First-principles data

| Crystal | Case | Method | Remark | Result |
|---|---|---|---|---|
| extra H atom at an interstitial site near the amorphous ZrO2/amorphous Al2O3 interface | d = 0.3 Å from interface 2 into a-Al2O3, bonding: 1 O (q = +1), 2 Zr (q = -1) | HISS | one site in one model; a metastable level in HSE06; the H stays a proton, with its electrons on the stack's own atoms; the same calculation in HSE06 missed its lab check | transition level above valence band of amorphous ZrO2 (+1/0) 5.33 eV; transition level above valence band of amorphous ZrO2 (0/-1) 2.92 eV |
| V_O + N near the interface of a-ZrO2 on a-SiO2 | z = 0.3 Å into amorphous ZrO2, with z = 0 at interface 1 | r2SCAN meta-GGA | one site in one model; a metastable level in HSE06; the glass itself may hold the carrier; the defect moves or rebonds away from this site; includes a wider rearrangement of the stack; the same calculation in HSE06 missed its lab check | transition level above valence band of amorphous ZrO2 (+2/+1) 0.47 eV |